Simulation summary

With DFT (PBEsol), we obtain for orthorhombic Ag₂CuAl (Pmm2) a density of electronic states g(E) within roughly 0.2 eV on either side of the Fermi level of 0.309 states/eV per atom.